[r²SCAN+rVV10] triclinic As₁₅Te₂S₁₆Br₁₅ [P1], (30-2) slab: surface energy = 0.19 J/m2
[r²SCAN+U] Cu3Sn2Ta2O12 [Pn-3], (111) surface (remark: may be polar): surface energy = 1.73 J/m2
[r2SCAN] orthorhombic Fe₂Pd₇ [Fmmm], (010) slab: surface energy = 1.56 J/m2
[r2SCAN] orthorhombic Y₂MgGeO₆ [Pmc2₁]: net moment = 0.00 μB/atom
[rev-vdW-DF2] Nb3Se2 [I4/mmm]: net moment = 0.00 μB/atom
[r2SCAN] orthorhombic NiBO₃ [Cmcm]: density = 4.53 g/cm³, energy above competing phases = 108 meV/atom, cohesive energy = 5.57 eV/atom, states at Fermi level = 0.31 per eV per atom
[r²SCAN+rVV10] orthorhombic germanium(II) bromide [Pnma]: shear modulus = 7 GPa, Young's modulus = 17 GPa
[r2SCAN] orthorhombic K₂MoTe₂ [Cmce], (001) slab: surface energy = 0.11 J/m2
[r2SCAN] TlNbO4 [P2/c]: density = 7.79 g/cm³, energy above competing phases = -28 meV/atom, cohesive energy = 5.35 eV/atom
[r2SCAN] tetragonal CaTh₃C₂ [I4/mmm], face: (0 0 1): mean surface energy of the equilibrium shape = 0.91 J/m², share of the equilibrium shape on its main form of face = 27 %, flatness of the equilibrium shape = 1, elongation of the equilibrium shape = 1.07, sphericity of the equilibrium shape = 0.94, formation energy of a 5 nm particle = 0.056 eV per atom
[r2SCAN] tetragonal tricopper germanide [I4/mmm]: density = 8.86 g/cm³, energy above competing phases = 34 meV/atom, cohesive energy = 3.85 eV/atom, states at Fermi level = 0.26 per eV per atom
[r2SCAN] trigonal TaW₂N₃ [P3₁21]: shear modulus = 215 GPa, Young's modulus = 532 GPa
[HSE06] trigonal YCu₂ScTe₄ [P3m1]: theoretical band gap = 1.10 eV
[r2SCAN] orthorhombic ZrIrSi [Pnma], (101) slab: surface energy = 2.18 J/m2
[r2SCAN] Hf11Sn2N10 [P-6m2]: density = 12.91 g/cm³, energy above competing phases = 56 meV/atom, cohesive energy = 7.05 eV/atom, states at Fermi level = 0.31 per eV per atom
[r²SCAN+rVV10] Sr3MgCdSb2Te2 [R3m], neutral Te vacancy: change of the net moment by a vacancy = 0.00 μB